* chalcopyrite-type ZnGeP2, O at the P position: r2SCAN with HSE06 band edges full width at half maximum of the emission band at 300 K for electron capture at charge 0 0.37 eV